Computed values

ordered Mg<sub>0.5</sub>Hg<sub>0.25</sub>Zn<sub>0.25</sub>Se<sub>0.5</sub>S<sub>0.5</sub> [C2] by PBEsol => mean interatomic distance between selenium and its 4 nearest neighbouring atoms 2.554 Å, mean interatomic distance between sulfur and its 4 nearest neighbouring atoms 2.447 Å